PET-OMat-S (machine-learned potential) gives CaCd2ZnO4 (Pm) (+2.4% shear strain between [010] and [001]) an energy relative to the unstrained cell of 0.582 meV/atom and a shear stress of 0.488 GPa. PBEsol gives Fe3NiB2 (Fmm2) (-3% uniaxial strain along [001], other dimensions held) a net magnetic moment of 0.92 μB per atom. GW (G0W0@PBE) predicts that Ba2O6SnTi (P4mm) (in the Pb2TiSnO6 lattice) has a computed band gap of 2.72 eV. MEAM (force field) gives TiV2 (Fd-3m) a volume of 15.0 Å³ per atom. MACE-MPA-0+D3(BJ) (machine-learned potential) predicts that ClI3Li4 (P3m1) has a formation energy of -1.55 eV per atom. PBE+U gives Ca2FeNi3O8 (Pc) a largest spin moment on one atom of 4.270 μB. PBE+U gives LiCoRe2O8 (C2/c) a net magnetic moment of 0.17 μB per atom. MACE-MPA-0 (machine-learned potential) predicts that NZr2 (P42/mnm) has an elastic constant C11 of 159.7 GPa, an elastic constant C12 of 255.9 GPa, an elastic constant C13 of 104.5 GPa, an elastic constant C33 of 301.3 GPa and an elastic constant C44 of 93.12 GPa.